{"formula": "bismuth gallium oxide BiGaO3", "sg": "Pnma", "xc": "r²SCAN shifted to the HSE06 gap + spin-orbit coupling", "RI at 589 nm (along a)": 2.59, "n (E ∥ b, λ = 589 nm)": 2.65, "index of refraction for c-polarized light (589 nm)": 2.65}
{"formula": "beta-Ga2O3", "xc": "r²SCAN shifted to the HSE06 gap", "real part of the refractive index at 589 nm with the electric field 6° off the a axis": 1.88, "refractive index at 589 nm nearly normal to the ab plane": 1.89, "n (E ∥ b, λ = 589 nm)": 1.90, "lab value": "refractive index = 1.89 (β)"}
{"formula": "lithium protactinium bromide Li3PaBr8", "sg": "R-3m", "xc": "r²SCAN+rVV10 shifted to the HSE06 gap", "refractive index perpendicular to the c axis at 589 nm": 2.03, "index of refraction for c-polarized light (589 nm)": 1.99}
{"formula": "radium manganese antimonide RaMn2Sb2", "sg": "I4/mmm", "xc": "r²SCAN+rVV10 shifted to the HSE06 gap", "refractive index perpendicular to the c axis at 589 nm": 3.79, "index of refraction for c-polarized light (589 nm)": 4.52}
{"formula": "MgSi2B12", "sg": "Pnma", "xc": "r²SCAN shifted to the HSE06 gap", "RI at 589 nm (along a)": 2.93, "n (E ∥ b, λ = 589 nm)": 2.95, "index of refraction for c-polarized light (589 nm)": 2.95}
{"formula": "C18H15NO2", "sg": "P-1", "xc": "r²SCAN+rVV10 shifted to the HSE06 gap", "refractive index at 589 nm at 37° to the c axis": 1.64, "real part of the refractive index at 589 nm with the electric field 17° off the a axis": 1.95, "n(589 nm) at 16° from the b axis": 2.12}
{"formula": "Re4Xe3O10F14", "sg": "P-1", "xc": "r²SCAN+rVV10 shifted to the HSE06 gap", "n(589 nm) at 28° from the b axis": 1.76, "refractive index at 589 nm at 52° to the c axis": 1.85, "refractive index at 589 nm at 38° to the c axis": 2.17}
{"formula": "sodium vanadium oxide Na4V2O7", "sg": "C2/m", "xc": "r²SCAN shifted to the HSE06 gap", "refractive index at 589 nm at 37° to the c axis": 1.76, "n (E ∥ b, λ = 589 nm)": 1.87, "real part of the refractive index at 589 nm with the electric field 29° off the a axis": 1.88}